Task: estimate the PBEsol+D3(BJ) result for a neutral indium-site vacancy (VIn) in beta-NaFeO2-type lithium thioindate (supercell of 32 atoms).
Answer: total spin moment per cell 1 μB and largest single-site spin moment (m$_{max}$) 0.264 μB